crystal & space group & case & method & remark & E_a of La net-transport diffusivity (not tracer) at 300 °C, ⊥ c [eV] & log10 D of La (D in cm²/s, net transport, not tracer) at 100 °C, perpendicular to the c axis & log10 D of La (D in cm²/s, net transport, not tracer) at 300 °C, perpendicular to the c axis & log10 D of La (D in cm²/s, net transport, not tracer) at 400 °C, perpendicular to the c axis & pre-exponential factor of the net-transport (non-tracer) diffusion coefficient of La in the basal plane [cm²/s] & activation volume for net-transport (non-tracer) diffusion of La in the basal plane [atomic volumes] \\
\hline
LaSi2 & No. 141 & 0.2 at.% Si-rich & r²SCAN + transition-state theory with r²SCAN vibrations & this method missed its lab check on diffusion in compounds; leaves out a mechanism that could be faster; a lower path may exist & 2.97 & -42.4 & -28.3 & -24.5 & 0.006 & 1.51 \\